| crystal | space group | method | remark | E$_{f}$ [eV atom⁻¹] |
|---|---|---|---|---|
| PdAu$_{6}$Sn | I4/mmm | HSE06 | - | -0.14 |
| Sr$_{2}$PdO$_{3}$ | Immm | LAK | doubtful: it includes the strain energy of another functional's geometry | -2.35 |
| LaMn$_{2}$SiN | Cmcm | PBEsol | - | -0.79 |
| Fe$_{5}$Pb | Cmmm | r²SCAN | - | 0.27 |
| K$_{4}$CuP$_{2}$ | R$\bar{3}$m | PBEsol | - | -0.25 |
| K7NaO4 | Imm2 | r2SCAN+rVV10 | doubtful: it includes the strain energy of another functional's geometry | -1.16 |
| C$_{6}$H$_{6}$IN | P2$_{1}$/m | vdW-DF2 | doubtful: it includes the strain energy of another functional's geometry | -0.12 |
| InTi$_{2}$C | R$\bar{3}$m | r²SCAN | - | -0.80 |
| Hf7Mo | I4/mmm | LAK | doubtful: it includes the strain energy of another functional's geometry | 0.20 |
| BaMnAs | P4/nmm | MACE-MPA-0 (machine-learned potential) | doubtful: it includes the strain energy of another functional's geometry | -0.48 |
| CaCo$_{2}$O$_{3}$ | Cmmm | r²SCAN | - | -1.65 |
| In5GaAl2N4P4 | Pm | r²SCAN | - | -0.34 |
| V$_{3}$MoCo$_{3}$Al | P$\bar{6}$m2 | r²SCAN | - | 0.14 |
| PtNi$_{2}$Al$_{3}$ | P4/mmm | r²SCAN | - | -0.79 |
| Na2TlNbO4 | I-42m | MS-PBEl | - | -1.98 |
| MnFe$_{3}$Al$_{4}$ | P4/mmm | r2SCAN+rVV10 | - | -0.20 |
| Sn6CSe2 | C2/m | PET-OMat-S (machine-learned potential) | - | 0.20 |
| ordered PbZnS$_{1.5}$Te$_{0.5}$ | R3m | HSE06 | - | -0.54 |
| BaCa2CuSi2O8 | P-3m1 | revTPSS | - | -2.63 |
| Hf$_{2}$Mo | C2/m | rMS-RPBEl | doubtful: it includes the strain energy of another functional's geometry | -0.05 |
| ordered In$_{0.5}$Al$_{0.5}$As$_{0.75}$Sb$_{0.25}$ | R3m | LDA | doubtful: it includes the strain energy of another functional's geometry | -0.24 |
| MgCd3SeSTe2 | Cm | PBEsol | - | -0.63 |
| Ba3Pb2Ge2 | Immm | PET-OMat-S (machine-learned potential) | - | -0.48 |
| As$_{4}$SeS$_{2}$ | R$\bar{3}$m | HSE06 | doubtful: it includes the strain energy of another functional's geometry | 0.02 |
| FePtNi$_{2}$Si$_{5}$ | Imm2 | r²SCAN | doubtful | -0.27 |
| ZrVSnS$_{6}$ | P3m1 | r2SCAN+rVV10 | - | -1.12 |
| WRe$_{2}$S$_{4}$Se$_{2}$ | P$\bar{6}$m2 | LDA | doubtful: it includes the strain energy of another functional's geometry | -0.48 |
| PtCu$_{2}$Al$_{3}$ | P$\bar{3}$m1 | LAK | - | -0.51 |
| Mg2Zn3S2Te3 | R3m | PET-MAD-S 1.6 (machine-learned potential) | - | -0.91 |
| TaCoNiAl | F$\bar{4}$3m | r²SCAN | doubtful: a missing or small moment may come from starting with too little spin, or none | -0.39 |
| BaNi$_{2}$Ga | P6$_{3}$/mmc | PET-OMat-S (machine-learned potential) | - | -0.30 |
| Ca2Al2Te5 | P-3m1 | HSE06+D3(BJ) | doubtful: it includes the strain energy of another functional's geometry | -1.03 |